Computed values

clean (001) surface of silicon with 2×1 periodicity, reaction GeH4(g) → GeH3* + H* (dissociative adsorption) at facing atoms of two dimer rows (bare Si and bare Si), 2.36 nm² surface cell
functional: RPBE//r2SCAN+rVV10
remark: r2SCAN+rVV10 missed its lab check on barriers; a state with two lone dangling bonds may have a lower, spin-polarized form
transition-state energy relative to the adsorbed state: 0.10 eV
transition-state energy relative to the separated reactants: 0.22 eV
reverse reaction barrier: 1.60 eV
effective energy barrier (largest climb from any state to any later state on the path): 0.22 eV

methylated a-SiO2 (SiOCH model) with 2.8 Si-CH3 and 1.4 OH per nm², reaction O-H* + TiBr4 → O-TiBr3* + HBr, 1.45 nm² supercell
functional: optB88-vdW//r2SCAN+rVV10
remark: r2SCAN+rVV10 missed its lab check on barriers; one patch of a glass that a learned potential made; the slab may have a lower form
ΔE‡ (from the adsorbed state): 0.49 eV
transition-state energy relative to the separated reactants: -0.16 eV